Computed values

According to r2SCAN, the neutral V_O defect in NbO(AsO4) [Pna2_1, #33] (O-rich growth conditions) has a defect formation energy of 2.0 eV.